First-principles data

Within ωB97M-V//r²SCAN+rVV10, the reaction Ge-H* + Ge2H6 → Ge-GeH2(GeH3)* + H2 on Si0.5Ge0.5(100)-(2×1), with one H on each dimer atom (1.22 nm² cell) (remark: r2SCAN+rVV10 missed its lab check on barriers; a lower path may exist; one random arrangement of the alloy) is found to have a barrier height measured from the adsorbed state of 2.31 eV and a ΔE‡ relative to the separated reactants of 1.80 eV.
Within r²SCAN ΔSCF, the O atom (of those within 4 Å) whose 1s level changes most at an O vacancy (charge 0) in non-crystalline In₂O₃ (remark: not checked against measurements; a learned potential made the glass; most sites may ionize in a larger cell; some sites aren't minima in HSE06; some sites include a lasting rearrangement of the glass) is found to have a site-averaged O 1s CLS (12 sites, site BE minus mean O BE in the defect-free film) of 0.08 eV, an O 1s core-level shift (CLS) from the mean O 1s BE of the defect-free film, minimum across 12 sites of -0.34 eV, a maximum ΔEB(O 1s) over 12 sites, referenced to the mean for O in the defect-free film of 0.46 eV, an O 1s ΔBE spread (1σ over 12 sites) of 0.28 eV, an O 1s core-level shift (CLS) averaged over the 5 sites with 3 In as bonded neighbours and referenced to the mean O binding energy in the defect-free film of -0.01 eV and an O 1s core-level shift (CLS) averaged over the 7 sites with 4 In as bonded neighbours and referenced to the mean O binding energy in the defect-free film of 0.14 eV.